First-principles data

ωB97M-V//PBE0-D3(BJ) predicts that the gas-phase reaction Ir(EtCp)(chd) + H2 → IrH(chd) + EtCpH (chd: 1,3-cyclohexadiene) (remark: not checked against measurements; the saddle lies below the separated products; oxidative addition wasn't searched) has a HTS − ΣH(separated reactants) at 298 K, one step of 165.6 kJ mol⁻¹, a single-step activation free energy from separated reactants at 298 K and 1 bar of 199 kJ mol⁻¹, a single-step activation free energy from separated reactants at 500 K and 1 bar of 222 kJ mol⁻¹ and a single-step activation free energy from separated reactants at 700 K and 1 bar of 246 kJ mol⁻¹.
r2SCAN-D4/SMD//B3LYP-D4 with no outer waters predicts that the solution equilibrium [WO4]^2- + C4H6O6 <=> [WO2(C4H3O6)(OH)(H2O)]^2- with water as the solvent (ligand, in any protonation state: L-tartrate) (remark: not checked against measurements, and ωB97M-V/SMD's mean absolute error on binding constants is 8.1 log units) has a base-10 logarithm of the equilibrium constant at 25 °C of 14.4.
optB88-vdW//r2SCAN+rVV10 predicts that dichlorobis(cyclopentadienyl)hafnium adsorbed on AlN(0001) slab in which three of every four top aluminum atoms carry NH2 and the fourth carries NH3 (1.00 nm² cell) (remark: not checked against measurements; the polar slab has an unscreened field) has an energy of molecular adsorption, with negative values meaning bound of -0.87 eV.
r2SCAN+rVV10//rev-vdW-DF2 predicts that the reaction CH3I* → CH3* + I* on Si-terminated TiSi(210) (axes b < c < a) (remark: not checked against measurements) has a ΔE of reaction with adsorbates at infinite separation of -0.95 eV.
PBE0-D3(BJ) predicts that gaseous WO(OtBu)4 has a closest W-O separation between the central atom and its ligands of 1.691 Å, a longest W–O distance from central atom to ligand of 1.892 Å, a q_IAO of the central W of 1.99 e and a QTAIM atomic charge q(W) at the central atom of 3.11 e.
LAK ΔSCF on r2SCAN geometries gives a metal with a share of the trapped electrons at interstitial H (charge -1; with two electrons trapped on metals) in amorphous In-Ga-Zn oxide (In:Ga:Zn = 2:2:1) (remark: not checked against measurements; a learned potential made the glass; some sites may ionize in a larger cell; some sites aren't minima in HSE06; some sites include a lasting rearrangement of the glass; most sites are probably less stable than at charge +1) a 1σ spread of the Ga 2p core-level binding-energy shift over 10 sites where that atom is Ga of 0.13 eV, a 1σ spread of the In 3d core-level binding-energy shift over 39 sites where that atom is In of 0.25 eV and a 1σ spread of the Zn 2p core-level binding-energy shift over 6 sites where that atom is Zn of 0.07 eV.
r2SCAN + SOC + Boltzmann transport with a constant mean free path gives tetragonal Hf-Ga compound Hf2Ga [I4/mcm, No. 140] (r2SCAN structure) (remark: not checked against measurements) a three-axis-averaged transverse orbital Δρ/ρ(0) at Bℓ = 100 T nm (ℓ the mean free path) of 1.9 %, a three-axis-averaged transverse orbital Δρ/ρ(0) at Bℓ = 1000 T nm (ℓ the mean free path) of 38 %, an orbital LMR at B × MFP = 100 T nm (mean of three axes) of 0.88 % and an orbital LMR at B × MFP = 1000 T nm (mean of three axes) of 17 %.
rev-vdW-DF2 gives CH3 adsorbed on Ru(10-11) a zero-point energy change on adsorption (ΔZPE) of 0.08 eV, a net Bader charge of the adsorbate of -0.29 e, a ΔΦ_ads at an area of 0.93 nm² per adsorbate of -0.40 eV and a wavenumber of the stiffest harmonic adsorbate mode of 2820 1/cm.
rev-vdW-DF2//r2SCAN+rVV10 predicts that the reaction [C2H3O2]* + Hf(MeCp)2Me(OMe) → Me* + [C2H3O2]Hf(MeCp)2(OMe)* (Hf(MeCp)2Me(OMe) = methoxo(methyl)bis(methylcyclopentadienyl)hafnium) at a full inhibitor layer of acetic acid (bound by AcOH → C2H3O2* + ½ H2; 6.7 per nm²) on clean Cu(111) surface (1.48 nm² cell) (remark: not checked against measurements; a higher saddle may lie on the way; an unconfirmed saddle) has an ETS − E(separated reactants) of 2.25 eV and an ETS − EIS, with the adsorbed state as initial state (IS) of 2.77 eV.
r2SCAN meta-GGA predicts that a Zn atom (bonded to 4 O; 3.72 Å from the defect) at an O vacancy (charge 0; the missing O was bonded to 1 In, 1 Ga and 1 Zn; nearest metals Ga at 1.7 Å, Zn at 1.8 Å, In at 2.4 Å, Zn at 3.2 Å and In at 3.4 Å) in amorphous InGaZnO4 (remark: such values missed their lab check; a learned potential made the glass) has a ⁶⁷Zn quadrupole coupling C_Q (eQV_zz/h) of 17.6 MHz and an asymmetry ηQ of the quadrupole coupling tensor of 0.87.
r2SCAN+rVV10//rev-vdW-DF2 predicts that an adlayer of CH3CH(CH2)CH3 on Al-terminated Al3Ta(110) (1.4 nm² cell) (remark: not checked against measurements) has an average formation energy per adsorbed species at 0.7 per square nanometre, relative to CH4 and H2 in the gas phase of 2.48 eV, an average formation energy per adsorbed species at 1.4 per square nanometre, relative to CH4 and H2 in the gas phase of 2.41 eV, an average formation energy per adsorbed species at 2.2 per square nanometre, relative to CH4 and H2 in the gas phase of 2.45 eV, an average formation energy per adsorbed species at 2.9 per square nanometre, relative to CH4 and H2 in the gas phase of 2.44 eV, an average formation energy per adsorbed species at 3.6 per square nanometre, relative to CH4 and H2 in the gas phase of 2.46 eV and an average formation energy per adsorbed species at 4.3 per square nanometre, relative to CH4 and H2 in the gas phase of 2.52 eV.
ωB97X-D3(BJ) gives an intermediate in the gas-phase formation of ScHBr2 and AlH2Br from ScBr3 and AlH3 via ligand exchange (singlet, with both the old and the new bonds) a scandium–bromine distance for the bond that the reaction cleaves of 2.55 Å, a Mayer bond order of the reaction's scissile Sc–Br bond of 0.68, an aluminum–hydrogen distance for the bond that the reaction cleaves of 1.69 Å, a Mayer bond order of the reaction's scissile Al–H bond of 0.48, a r_Sc–H (bond formed during the reaction) of 1.94 Å and a Mayer bond order for the scandium–hydrogen bond established in the course of the reaction of 0.48.
r2SCAN+rVV10 gives a Si DB backed by three N atoms near the interface of Si3N4 with the polar faces of Al0.25Ga0.75N (1.0 Å into the amorphous Si3N4 from interface 2, the N face, (000-1), of Al0.25Ga0.75N against Si3N4, total charge 0, reaction: Si• + HF → Si-F + H) (remark: one path at one site in one model; the released atom ends up bonded, not free; a doubtful saddle; no saddle lies above both ends; not checked against measurements) an energy of the transition state with respect to the neutral dangling bond plus free HF of -0.74 eV.
HISS predicts that Ag_{Ge} in Ge (net spin 1 μB at charge -2 and 0 μB at charge -3) (remark: such values missed their lab check) has a vertical optical transition energy for electron ionization at q = -3 of 0.26 eV, a vertical luminescence energy for valence-band hole capture, initial defect charge -3 of 0.81 eV and an E_opt (vertical), hole photoionization to the valence band from charge -2 of 1.02 eV.
binary-encounter-Bethe (BEB) theory on Hartree-Fock orbitals with an ωB97M-V threshold predicts that gaseous Fe(CO)3(NCMe) (name: (acetonitrile)tricarbonyliron) (remark: not checked against measurements; Hartree-Fock's electronic state may differ from DFT's) has a total electron-impact ionization cross section at 8 eV of 0.181 Å², a total electron-impact ionization cross section at 10 eV of 0.459 Å², a total electron-impact ionization cross section at 12 eV of 0.857 Å², a total electron-impact ionization cross section at 15 eV of 1.55 Å², a total electron-impact ionization cross section at 20 eV of 3.99 Å² and a total electron-impact ionization cross section at 30 eV of 9.21 Å².
ωB97M-V with measured sublimation enthalpies and rev-vdW-DF2's formation energy of the solid gives the reaction CoH(PF3)4(g) + SiH4(g) → CoSi(s) + 4 PF3(g) + 5/2 H2(g) (remark: this method missed its lab check) a ΔrH(298 K) of -0.56 eV.
RPBE + transition-state theory with r2SCAN vibrations gives substitutional Lu on the Si sublattice paired with a single Si vacancy in orthorhombic lutetium silicide (LuSi) [Cmcm, No. 63] (remark: the same calculation in r2SCAN missed its lab check on diffusion in compounds; a lower path may exist) a log₁₀ of the defect's own diffusivity parallel to b (cm²/s, not multiplied by defect concentration) at 300 °C of -31.9.
PBEsol ΔSCF on r2SCAN+rVV10 geometries gives an O atom (in CH3O; bonded to C, and to Si of the surface) of reacted MeOH (split into CH3O (on Si) and H (on N)) on beta-Si3N4 (0001) (clean surface) (coverage 0.67 per nm²) (remark: its lab check passed, but had no case like this; the surface is metastable, as it has a lower form; other products may be lower) a BE(O 1s) relative to E_vac of the surface prior to adsorption (single-line experimental calibration) of 537.44 eV.
DFT (PBEsol) gives the band of the symmetric C-H stretch of CH3 bonded to C (3 modes per cell) at the reacting site after the step O-H* + Hf(NEtMe)4 → O-Hf(NEtMe)3* + HNEtMe on OH/H-terminated Si(100)-(2×1) (one of each per dimer, all OH on the same side of the dimer row) (1.2 nm² cell) (remark: the product may have lower forms) an average bond length for the stretching mode of 1.103 Å.
ωB97M(2)//PBE0-D3(BJ) gives the gas-phase reaction [Mg(tBu)2]2 → 2 Mg(tBu)2 (remark: not checked against measurements) a dissociation enthalpy at 298 K of 107.3 kJ mol⁻¹.
r2SCAN molecular dynamics predicts that one impact of a neutral 6.8 eV Xe atom on clean Pt(111) surface (incident at 45° from the normal, on a line that passes 1.34 Å from Pt at the top and 1.03 Å from Pt at the top, slab at 0 K, depths below the host's highest atom, negative above it) (remark: one trajectory, not a mean) has a depth of the projectile at t = 1.3 fs of -4.38 Å, a depth of the projectile at t = 24 fs of -3.87 Å, a depth of the projectile at t = 44.4 fs of -3.40 Å, a depth of the projectile at t = 64.8 fs of -2.94 Å, a depth of the projectile at t = 85.5 fs of -2.48 Å and a depth of the projectile at t = 107.4 fs of -2.06 Å.
r2SCAN meta-GGA predicts that a Ga atom (neighbours O at 1.77, 1.86, 1.87 and 1.88 Å; nearest metal In at 2.76 Å; 2.41 Å from the defect) at an O vacancy (charge +2; the missing O was bonded to 2 In and 1 Ga; nearest metals In at 2.3 Å, Ga at 2.4 Å, In at 2.4 Å, In at 2.7 Å and Ga at 3.5 Å) in amorphous In-Ga-Zn-O (In:Ga:Zn = 2:1:1) (remark: not checked against measurements; a learned potential made the glass; includes a lasting rearrangement of the glass; without the cell's charged background, about 0.2 eV higher per unit of positive charge; with the core hole its sign may differ) has an initial-state Ga 1s binding energy relative to the average for gallium in the defect-free film of -0.09 eV and an initial-state ΔBE(Ga 1s) vs. the same atom without the defect of 0.21 eV.
optB88-vdW//rev-vdW-DF2 predicts that AlH(CH3)2F* → Al(CH3)2F* + H* on the Al-terminated Al3Ti(110) surface (remark: this method puts whole depositions too far uphill) has a ΔE of reaction with adsorbates at infinite separation of 0.12 eV.
r2SCAN meta-GGA predicts that amorphous In-Zn-O (In:Zn = 5:1) (remark: a learned potential made the glass; this method's gaps are too narrow, to judge by measurements; larger cells give narrower gaps) has a computed band gap counting localized tail states as band states of 0.85 eV.
r2SCAN+rVV10 predicts that the reaction Hf(NMe2)4 → HfC8H24N4(H)* (in which the surface's O-H bond parts, with what it took from the surface in brackets; Hf(NMe2)4 = tetrakis(dimethylamido)hafnium) at a full inhibitor layer of chlorotrimethylsilane (bound by SiMe3Cl + H* → SiC3H9* + HCl; 2.5 per nm²), less one molecule per cell, on amorphous HfO2 with 6.7 OH per nm² (1.19 nm² cell) (remark: not checked against measurements; a product has no bond to the surface, and might desorb; one patch of a glass that a learned potential made) has an E(adsorbed products) − E(separated reactants) of -1.05 eV.
r2SCAN meta-GGA predicts that a Ga atom (neighbours O at 1.85, 1.87 and 1.87 Å; H at 1.61 Å; nearest metal Ga at 2.79 Å; 1.61 Å from the defect) at an O vacancy holding one H (charge 0; as H on metal; the missing O was bonded to 2 Ga and 1 Zn; nearest metals Ga at 1.6 Å, Ga at 1.8 Å, Zn at 2.2 Å, Ga at 2.9 Å and Ga at 3.1 Å) in amorphous Ga-Zn oxide (Ga:Zn = 5:1) (remark: a learned potential made the glass; it may ionize in a larger cell; this form is never the stable one in HSE06) has a Ns↑ − Ns↓ in the atom's PAW sphere of -0.009 electrons, an α minus β p-electron population in the atom's PAW sphere of 0.006 electrons and a d contribution to the atomic spin moment inside the PAW sphere of 0.020 electrons.
r2SCAN ΔSCF on r2SCAN+rVV10 geometries predicts that a C atom (bonded to H, C and N; one of 2 alike) of intact adsorbed imidazole on (110) surface of molybdenum with a 2×1 superstructure of oxygen in threefold hollows at half-monolayer coverage (coverage 0.89 per nm²) (remark: its lab check passed, but had no case like this; at best metastable, as a reacted form is lower) has a C 1s core-electron binding energy (CEBE) from EF on a scale anchored to one measured line of 285.61 eV.
r2SCAN with a full core hole gives an O atom (neighbours Ga at 1.84 Å (which has 4 O), Ga at 1.86 Å (4 O), In at 2.17 Å (5 O)) in amorphous In-Ga-O with In:Ga = 1:1 (defect-free, quenched sample 3, 1 eV broadening, energy scale calibrated to ZnO's measured peak) (remark: not checked against measurements; a learned potential made the glass) a σ_peak of the O K-edge absorption (single peak) of 1.19 Mb.
r2SCAN meta-GGA gives tetragonal Ti-Al compound TiAl [P4/mmm, No. 123] (indices of the four-atom cell) (remark: not checked against measurements) an area-normalized bulk ballistic conductance G_bal/A along [110] at room temperature of 0.841 ×10¹⁵ S/m².
transition-state theory on rev-vdW-DF2//r2SCAN+rVV10 predicts that HfCl4 adsorbed on a full inhibitor layer of aniline (bound by aniline + OH* → C6H6N* + H2O; 3.6 per nm²) on wurtzite CoO(0001) with 5.7 bridging OH per nm² (a model of cobalt's native oxide) (1.40 nm² cell, gas at 10 Pa) (remark: not checked against measurements; this method nearly closes the oxide's gap; with estimated vibrations) has a log10 θeq of the intact molecule at 250 °C, neglecting reactions of 0.0.
HSE06 ΔSCF gives a Ga atom (bonded to 4 N at 1.88 to 2.29 Å; 2.0 Å from the defect's centre; 5.8 Å into the GaN from the interface at the N face (000-1) of GaN) at interstitial H (charge +1; 4.7 Å into the GaN from the interface at the Ga face (0001) of GaN) in a stack of SiO2/GaN stack with interfaces on the polar GaN faces (remark: atoms' shifts narrowly missed their lab check; one small model of the interface) an EB(Ga 2p) − ⟨EB⟩(Ga 2p inside defect-free GaN) of 1.11 eV.
DD-PBE0 on HSE06 geometries gives a nearest-neighbor V_{O}–Mg_{Ga} pair in beta-Ga2O3 [C2/m, No. 12] (charge 0, spin 1/2, on the O site with 3 Ga at a mean 1.91 Å and the Ga site with 6 O at a mean 2.00 Å, about C1 symmetry, nucleus: Mg with 5 O at 1.96 to 2.11 Å, part of the defect, 3.45 Å from the atom with the most spin) (remark: this charge is never the stable one; the isotropic part lacks core polarization) a ²⁵Mg Fermi contact term a_iso of -2.86 MHz and a ²⁵Mg axial hyperfine parameter b (A∥ = a + 2b) of -0.52 MHz.